Computed values

oxygen atom transfer between MoI4 and N2O to give MoOI4 and N2 in the gas phase by transition-state theory with Eckart tunneling on r²SCAN-D4//ωB97X-D3(BJ) (remark: the same calculation in ωB97M-V missed its lab check on rates; spin-contaminated; needs a change of spin, so may be far slower; a path in another spin may be far faster) -> log10 of the high-pressure-limit rate constant (cm³ molecule⁻¹ s⁻¹) for the singlet pathway at 100 °C -27.9, log10 of the high-pressure-limit rate constant (cm³ molecule⁻¹ s⁻¹) for the singlet pathway at 200 °C -25.0, log10 of the high-pressure-limit rate constant (cm³ molecule⁻¹ s⁻¹) for the singlet pathway at 300 °C -22.9, log10 of the high-pressure-limit rate constant (cm³ molecule⁻¹ s⁻¹) for the singlet pathway at 400 °C -21.4
wurtzite AlN (P63mc), Hf on Al's site, charge +1, no free-carrier scattering, 1e20 defects/cm³, averaged over directions by HSE06 (partly with r²SCAN force constants) + T-matrix and Boltzmann transport (remark: the same calculation in r2SCAN missed its lab check on dopants that give free carriers) -> lattice thermal conductivity κ_L at 300 K in the mass-only approximation for defect scattering 122 W m-1 K-1